Within DFT-HSE06, Bi substituting for Sn (site 5 of 5) in Sn5Ge3Si4 [Pm] (1 in 10) is found to have an average DOS within approximately ±0.4 eV of the Fermi level of 0.163 states/eV per atom.

Within TM, a neutral Al-on-Pt antisite (next to 1 Al, 2 Ge, 4 Pt and 4 Sc) in Sc2Pt4AlGe [Amm2] (24-atom cell) is found to have an average DOS within approximately ±0.4 eV of the Fermi level of 0.352 states/eV per atom.

V(V)^0 in Nb3VRu4 [P4/mmm, tetragonal] (32-atom cell) was studied in DFT-PBEsol, where its average DOS within approximately ±0.4 eV of the Fermi level equals 0.951 states/eV per atom.

Within TASK, Fe2Pd5 [P-1, triclinic] is found to have an average DOS within approximately ±0.4 eV of the Fermi level of 0.586 states/eV per atom, a spin polarisation near the Fermi level of -60.58 % and a largest local spin magnetic moment μ_spin of 3.585 Bohr magnetons.

Si(As) in LuPtAs [P6_3/mmc, hexagonal] (25% Si) was studied in DFT-PBEsol, where its average DOS within approximately ±0.4 eV of the Fermi level equals 0.385 states/eV per atom.

MnCuSn2S6 [Pm, monoclinic] was studied in rev-vdW-DF2, where its average DOS within approximately ±0.4 eV of the Fermi level equals 0.290 states/eV per atom, its spin polarisation near the Fermi level equals 12.36 %, its largest local spin magnetic moment μ_spin equals 3.816 Bohr magnetons and its enthalpy of mixing ΔH_mix from the P21/m end members CuSnS3 and MnSnS3 equals -14.66 meV atom⁻¹.

Bi(Po) in YPo [Fm-3m, cubic] (25% Bi) was studied in LDA+SOC, where its average DOS within approximately ±0.4 eV of the Fermi level equals 0.607 states/eV per atom.

In(W) in TiW2NbSe8 [P-6m2, hexagonal] (12.5% In) was studied in DFT (LDA), where its average DOS within approximately ±0.4 eV of the Fermi level equals 0.508 states/eV per atom.

Within DFT-HSE06, TiAu4 [C2/m, monoclinic] is found to have an average DOS within approximately ±0.4 eV of the Fermi level of 0.475 states/eV per atom.

Ru(Rh) (site 1 of 2) in IrRh3 [I4/mmm, tetragonal] (1 in 24) was studied in DFT-PBEsol, where its average DOS within approximately ±0.4 eV of the Fermi level equals 1.180 states/eV per atom.

Within MS1, Ti5TaIr2 [P-4m2, tetragonal] is found to have an average DOS within approximately ±0.4 eV of the Fermi level of 1.113 states/eV per atom.

Se(Tl)^0 in Ni2TlSe2 [I4/mmm, tetragonal] (25-atom cell) was studied in DFT-PBEsol, where its average DOS within approximately ±0.4 eV of the Fermi level equals 0.897 states/eV per atom.